Calculated properties

| Formula | Symmetry | System | Method | Theoretical energy band gap [eV] |
|---|---|---|---|---|
| Ti2MnCdC | I4/mmm | in the Sc2MnCdC lattice | HSE06 | 0.00 |
| SnGeSi4N8 | Pm | +0.5% uniaxial strain along [100] | HSE06@PBE | 4.27 |